Calculated properties

| Compound | Symmetry | Case | Functional | Remark | Result |
|---|---|---|---|---|---|
| wurtzite AlN with Ga on 12.5% of the cation sites and La on 12.5% of the cation sites | - | stress-free, one quasi-random Al36Ga6La6N48 cell | PBEsol | the same calculation in r2SCAN+rVV10 missed its lab check | k_t² 6.6 % |
| gaseous SO(OH)2 | - | name: sulfurous acid | binary-encounter-Bethe (BEB) theory on Hartree-Fock orbitals with an ωB97M-V threshold | not checked against measurements | 100 eV total electron ionisation (EI) cross-section 7.16 Å²; 200 eV total electron ionisation (EI) cross-section 6.20 Å²; 500 eV total electron ionisation (EI) cross-section 3.89 Å²; 1000 eV total electron ionisation (EI) cross-section 2.42 Å² |
| Cl on an interfacial Si site (coincidence interface, Si-terminated CoSi2(111) / Ti(0001)) | - | solute coverage 1 atom per 0.86 nm², 7:12 coincidence cell, 10.9° rotation, Ti strained -2.2% and -2.2% | RPBE | the same calculation in r2SCAN missed its lab check; an idealized interface, with no sites tried inside the Ti; the partner has distorted; the fracture surfaces are metastable; the interface was relaxed in a higher electronic state; the conductor would break within itself first | Rice-Wang change in work of separation per solute atom, solute on the CoSi2 fracture surface (negative if embrittling) -1.38 eV |
| wurtzite GaN | - | complex of Si substituting for Ga and a N vacancy (SiGa–VN), overall spin moment 1 μB when the defect charge is +3, 0 μB when it is +2, metastable arrangement when it is +3 | r2SCAN | one charge is never the lowest (negative U); the pair isn't bound at some charges; one charge would lose its carrier to a band; from an extrapolated curve; such values missed their lab check | reorganisation energy λ for q = +3, starting at the q = +2 equilibrium geometry 0.68 eV; S (q = +3, from the q = +2 geometry) 25 |
| isolated neutral Co–Y diatomic system | - | lowest electronic state found, unrestricted calculation | scalar-relativistic ωB97M-V | unlike r2SCAN's | net number of unpaired electrons at 2 Å 2 |
| rutile SnO2 | P42/mnm | vacancy of Sn next to interstitial H, charge -2, spin 1/2, about C1 symmetry, nucleus: Sn with 6 O at 2.02 to 2.07 Å, 2.07 Å from the atom with the most spin | DD-PBE0 on HSE06 geometries | the isotropic part lacks core polarization | isotropic ¹¹⁹Sn hyperfine coupling constant A_iso 231 MHz; anisotropic ¹¹⁹Sn hyperfine coupling constant b (A∥ = a + 2b) 5.42 MHz |
| fluorinated α-Al2O3(0001), with 15.3 bridging F per nm² | - | etch step *AlF3 + HF(g) → *AlF3-F + H (on 1 O) (HF splitting its H-F bond), lateral cell size: 1.37 nm² | rev-vdW-DF2//r2SCAN+rVV10 | not checked against measurements; a lower path may exist; a surface atom is also pulled from its site | E(TS) − E(adsorbed reactants) 3.88 eV; saddle-point energy relative to the separated-reactant asymptote 3.75 eV |
| 4H-SiC | P63mc | Mo on C's site, 4H polytype, hexagonal (h) C site, charge +2, Mo relaxed off the site, like an interstitial beside a vacancy, no free-carrier scattering, 1e20 defects/cm³ | HSE06 (partly with r2SCAN force constants) + T-matrix and Boltzmann transport | the same calculation in r2SCAN missed its lab check on dopants that give free carriers; from a small supercell, whose images affect the defect strongly | average phonon-defect scattering rate at 2 THz due to the mass difference only 0.78 ns⁻¹; average phonon-defect scattering rate at 3 THz due to the mass difference only 5.5 ns⁻¹; average phonon-defect scattering rate at 4 THz due to the mass difference only 31 ns⁻¹; average phonon-defect scattering rate at 6 THz due to the mass difference only 360 ns⁻¹; average phonon-defect scattering rate at 8 THz due to the mass difference only 92 ns⁻¹; average phonon-defect scattering rate at 12 THz due to the mass difference only 70 ns⁻¹ |